According to ωB97M-V//ωB97X-D3(BJ), gaseous TeH(NEt2) (name: (diethylamido)hydridotellurium) has a proportion of Te 5p character in the vertically ionised molecular orbital of 91 % and a root-mean-square (RMS) radius of the orbital from which the electron is removed in vertical ionization of 1.7 Å.
At the ωB97M-V//ωB97X-D3(BJ) level, gaseous Te(OiPr)2 (name: diisopropoxotellurium) shows a proportion of Te 5p character in the vertically ionised molecular orbital of 88 %, a proportion of O 2p character in the vertically ionised molecular orbital of 8 % and a root-mean-square (RMS) radius of the orbital from which the electron is removed in vertical ionization of 1.7 Å.